Al2NP (Pmc21) (at 8 GPa) was studied in hybrid DFT (HSE06), where its calculated VBM–CBM gap equals 1.5 eV.